Calculated properties

According to DFT (r2SCAN), EuGeSi in P-3m1 has a bulk modulus B of 60 GPa.